First-principles data

Crystal & Space group & System & Method & Remark & Result \\
\hline
Hf3Cu4Si4 & Immm & r2SCAN structure, axes a < b < c & DFT-r2SCAN & - & ballistic-limit conductance per cross-sectional area, current crossing the (111) plane 0.413 ×10¹⁵ S/m² \\
NaSnS2 & R-3m & r2SCAN structure & LAK & the lattice has imaginary phonons at 295 K in one or more functionals & ballistic-limit conductance per cross-sectional area, current crossing the (0001) plane 0.250 ×10¹⁵ S/m²; ballistic-limit conductance per cross-sectional area, current crossing the (10$\bar{1}$0) plane 0.405 ×10¹⁵ S/m²; ballistic-limit conductance per cross-sectional area, current crossing the (11$\bar{2}$0) plane 0.409 ×10¹⁵ S/m²; ballistic-limit conductance per cross-sectional area, current crossing the (10$\bar{1}$1) plane 0.399 ×10¹⁵ S/m² \\
orthorhombic YRuSi & #62 & r2SCAN cell and atomic positions, with c > a > b & DFT-HSE06 & - & ballistic-limit conductance per cross-sectional area, current crossing the (001) plane 0.396 ×10¹⁵ S/m²; ballistic-limit conductance per cross-sectional area, current crossing the (100) plane 0.285 ×10¹⁵ S/m²; ballistic-limit conductance per cross-sectional area, current crossing the (010) plane 0.489 ×10¹⁵ S/m²; ballistic-limit conductance per cross-sectional area, current crossing the (110) plane 0.449 ×10¹⁵ S/m²; ballistic-limit conductance per cross-sectional area, current crossing the (101) plane 0.344 ×10¹⁵ S/m²; ballistic-limit conductance per cross-sectional area, current crossing the (011) plane 0.483 ×10¹⁵ S/m² \\
CaZnPb & P63/mmc & r2SCAN structure & r²SCAN with spin–orbit coupling & - & ballistic-limit conductance per cross-sectional area, current crossing the (0001) plane 0.0522 ×10¹⁵ S/m²; ballistic-limit conductance per cross-sectional area, current crossing the (10$\bar{1}$0) plane 0.0965 ×10¹⁵ S/m²; ballistic-limit conductance per cross-sectional area, current crossing the (11$\bar{2}$0) plane 0.0991 ×10¹⁵ S/m²; ballistic-limit conductance per cross-sectional area, current crossing the (10$\bar{1}$1) plane 0.0900 ×10¹⁵ S/m² \\
tetragonal CaPd$_2$Ge$_2$ & #139 & r²SCAN geometry & DFT-PBEsol & - & ballistic-limit conductance per cross-sectional area, current crossing the (001) plane 0.630 ×10¹⁵ S/m²; ballistic-limit conductance per cross-sectional area, current crossing the (100) plane 0.675 ×10¹⁵ S/m²; ballistic-limit conductance per cross-sectional area, current crossing the (110) plane 0.663 ×10¹⁵ S/m²; ballistic-limit conductance per cross-sectional area, current crossing the (101) plane 0.681 ×10¹⁵ S/m²; ballistic-limit conductance per cross-sectional area, current crossing the (111) plane 0.679 ×10¹⁵ S/m² \\
orthorhombic RhBi$_3$ & #62 & r2SCAN cell and atomic positions, with c > a > b & DFT-PBEsol & without dispersion, so weakly bound layers or chains may lie too far apart & ballistic-limit conductance per cross-sectional area, current crossing the (111) plane 0.398 ×10¹⁵ S/m² \\
cubic Ba (barium) & #229 & r²SCAN geometry & DFT-r2SCAN & the structure isn't fully relaxed & ballistic-limit conductance per cross-sectional area, current crossing the (001) plane 0.287 ×10¹⁵ S/m²; ballistic-limit conductance per cross-sectional area, current crossing the (110) plane 0.295 ×10¹⁵ S/m²; ballistic-limit conductance per cross-sectional area, current crossing the (111) plane 0.294 ×10¹⁵ S/m² \\
L12 ScPd3 & Pm-3m & r2SCAN structure & LAK & - & ballistic-limit conductance per cross-sectional area, current crossing the (001) plane 0.514 ×10¹⁵ S/m²; ballistic-limit conductance per cross-sectional area, current crossing the (110) plane 0.552 ×10¹⁵ S/m²; ballistic-limit conductance per cross-sectional area, current crossing the (111) plane 0.583 ×10¹⁵ S/m² \\
orthorhombic TiRuGe & #46 & crystal structure from r2SCAN, cell edges c, a, b in order of increasing length & DFT-PBEsol & - & ballistic-limit conductance per cross-sectional area, current crossing the (111) plane 0.199 ×10¹⁵ S/m² \\
orthorhombic Cu2GeSe3 & Imm2 & r2SCAN structure, axes a < c < b & LAK & its Fermi surface is small, so slight doping could change this greatly; it has a gap, or nearly one, in some functional, so may be no metal & ballistic-limit conductance per cross-sectional area, current crossing the (111) plane 0.0552 ×10¹⁵ S/m² \\
LuPtP & P-6m2 & r2SCAN structure & DFT-r2SCAN & the lattice has imaginary phonons at 295 K in one or more functionals & ballistic-limit conductance per cross-sectional area, current crossing the (0001) plane 0.460 ×10¹⁵ S/m²; ballistic-limit conductance per cross-sectional area, current crossing the (10$\bar{1}$0) plane 0.412 ×10¹⁵ S/m²; ballistic-limit conductance per cross-sectional area, current crossing the (11$\bar{2}$0) plane 0.410 ×10¹⁵ S/m²; ballistic-limit conductance per cross-sectional area, current crossing the (10$\bar{1}$1) plane 0.484 ×10¹⁵ S/m² \\
orthorhombic HfAu$_3$ & #59 & relaxed using the r2SCAN functional, a the shortest axis and b the longest & LAK & - & ballistic-limit conductance per cross-sectional area, current crossing the (111) plane 0.516 ×10¹⁵ S/m² \\